Simulation summary

Compound & Symmetry & Case & Theory & Remark & Result & observed \\
\hline
orthorhombic LaYCuGe & Amm2 & - & optB88-vdW & doubtful: it includes the strain energy of another functional's geometry & formation energy -0.54 eV atom⁻¹ & - \\
trigonal Cd2SnS2Se & P3m1 & - & PBEsol & - & incompressibility 72 GPa & - \\
LiNbO3-type zinc metastannate & - & +2% biaxial strain parallel to (11-20) & r2SCAN & - & V/N 11.5 A^3/atom & - \\
cubic lithium thiophosphate & P-43m & - & LDA & - & V/N 24.6 A^3/atom & - \\
tetragonal Ag2Cu2TiS4 & I-42m & - & r²SCAN+SOC & - & V/N 19.8 A^3/atom & - \\
NbRhZn & I4mm & - & OFR2 & - & calculated energy gap 0.00 eV & - \\
rhombohedral LaIrH6 & R-3m & -2.4% biaxial strain parallel to (11-20) & r²SCAN+D3(BJ) & without LO-TO splitting & top zone-centre optical mode 2180 cm-1 & - \\
tetragonal AgCuPS4 & I-4 & biaxially strained by -4.5% in the (001) plane, cell otherwise fixed & PBEsol & - & calculated energy gap 0.00 eV & - \\
monoclinic CdInGaSe2Te2 & C2 & - & r²SCAN+SOC & - & V/N 31.5 A^3/atom & - \\
tetragonal TaNiCuSi2 & I-4m2 & - & HISS & without LO-TO splitting & top zone-centre optical mode 596 cm-1 & - \\
tetragonal MoCuZn & P4mm & - & PBEsol & - & electronic density of states near the Fermi level (within about 0.2 eV) 0.506 states/eV per atom; isotropic shear modulus μ (Hill approximation) 58.12 GPa; Hill-averaged Young's modulus 156.9 GPa; C11 294.5 GPa; C12 105.8 GPa; C13 143.2 GPa & - \\
monoclinic ordered In0.6Ga0.4P0.4Sb0.6 & C2 & -0.8% biaxial strain parallel to (010) & r2SCAN & - & maximum first-shell bond length around antimony 2.822 Å; perpendicular strain ε_⊥ along the (010) normal 0.777 % & - \\
monoclinic BaGaH5 & P21 & - & LDA & doubtful: this method may have relaxed the cell to another structure than the given one & V/N 12.2 A^3/atom & - \\
monoclinic Ag3AlGa2O6 & C2/m & [001] axis strained uniaxially by +1% & HSE06 & - & calculated min. direct gap 2.486 eV & - \\
PdTl2F6 & Fm-3m & -2.25% uniaxial strain along [110] & PET-MAD-S 1.6 (machine-learned potential) & - & V/N 17.3 A^3/atom & - \\
tetragonal Hf3Ag & P4/mmm & - & LDA & - & V/N 19.5 A^3/atom & - \\
tetragonal CuCo2Al3 & P4/mmm & at the lattice parameters of AgCo2Al3 & HSE06 & - & calculated energy gap 0.00 eV & - \\
monoclinic Ga3PAsSb & Cm & - & r2SCAN & - & m_h* (harmonic average over directions) 0.125 m₀; isotropic shear modulus μ (Hill approximation) 45.31 GPa; Hill-averaged Young's modulus 111.7 GPa; Poisson's ratio (Voigt–Reuss–Hill average) 0.232; Vickers hardness predicted by an empirical model 6.842 GPa & - \\
cubic MgHfAu2 & Fm-3m & - & optB88-vdW & without LO-TO splitting & top zone-centre optical mode 241 cm-1 & - \\
rhombohedral YCd2BiO6 & R3 & - & r²SCAN+rVV10 & - & m_e* 0.29 m₀ & - \\
MgZnO2 & P4/mmm & - & LMBJ & - & calculated energy gap 3.75 eV & Mg0.5Zn0.5O (alloy): band gap 4.5 eV (film, metastable solid solution) \\
cubic YZrF6 & Fm-3m & +1.5% [110] uniaxial strain, lateral dimensions fixed & HSE06 & - & calculated energy gap 0.00 eV & - \\
tetragonal AgCd & P4/mmm & - & HSE06 & - & calculated energy gap 0.00 eV & AgCd (Pm-3m): band gap 0 eV (metallic, no gap) \\
rhombohedral Cd6PbTe7 & R3m & - & PBEsol & without LO-TO splitting & top zone-centre optical mode 157 cm-1 & - \\
CaCuO2 & P4/mmm & +1.5% uniaxial strain along [110] & PBEsol & - & electronic density of states near the Fermi level (within about 0.2 eV) 0.178 states/eV per atom; mean Fermi speed 6.634 10⁵ m/s; energy relative to the unstrained structure 2.484 meV/atom; σ_uniaxial (tensile > 0) 4.653 GPa & - \\
triclinic KSnSe2S & P-1 & - & r²SCAN+D3(BJ) & - & formation energy -0.79 eV atom⁻¹ & - \\
hexagonal Nb2Si & P-62m & - & r2SCAN & - & electronic density of states near the Fermi level (within about 0.2 eV) 0.900 states/eV per atom & - \\
tetragonal Co2FeSn & P4/mmm & - & r2SCAN & - & V/N 13.3 A^3/atom & - \\
rhombohedral calcium cyanamide & R-3m & - & PBEsol & - & directionally averaged lattice thermal conductivity κ_L at 300 K 17.68 W/mK; lattice thermal conductivity κ_⊥ (normal to c) at 300 K 17.38 W/mK; κ_L along the c axis at 300 K 18.27 W/mK; isotopically pure lattice thermal conductivity κ_pure at 300 K, averaged over x, y and z 17.93 W/mK & - \\
rhombohedral LiMgH3 & R3c & +1.5% shear deformation between [11-20] and [1-100] & r2SCAN & without LO-TO splitting & top zone-centre optical mode 1430 cm-1 & - \\
cubic Er3InO & Pm-3m & at the lattice parameters of Sc3InO & HSE06 & - & electronic density of states near the Fermi level (within about 0.2 eV) 0.357 states/eV per atom; spin polarisation in the vicinity of the Fermi level 9.81 %; maximum local spin moment 2.989 μB & - \\
trigonal Ni2AuIn2 & P3m1 & - & r2SCAN & - & lattice parameter a 4.303 Å; c-axis lattice parameter 5.253 Å; ρ_calc 10.72 g cm⁻³; ⟨d_NN⟩ 2.573 Å & - \\